Ni(Me-amd)2 adsorbed on Al/Ni-terminated NiAl(110) precovered with 4.9 CN per nm², 1.64 nm² cell, Me-amd: N,N'-dimethylacetamidinate by rev-vdW-DF2 -> shortest nickel-nickel bond from adsorbate to surface 2.39 Å, nearest surface Al distance from adsorbate N 1.95 Å, nearest surface Ni distance from adsorbate C 2.03 Å, maximum Ni–N bond distance in the adsorbate 1.95 Å, maximum C–N bond distance in the adsorbate 1.52 Å, longest C-C bond length in the adsorbate 1.52 Å
Ni(CH3NC(CH3)NCH2) surface species on the (111) facet of Ni by rev-vdW-DF2 -> shortest nickel-nickel bond from adsorbate to surface 2.28 Å, nearest surface Ni distance from adsorbate C 2.06 Å, nearest surface Ni distance from adsorbate N 1.86 Å, maximum C–N bond distance in the adsorbate 1.46 Å, internal C-C bond length of the adsorbate 1.51 Å, intramolecular Ni–N bond length of the adsorbed species 1.86 Å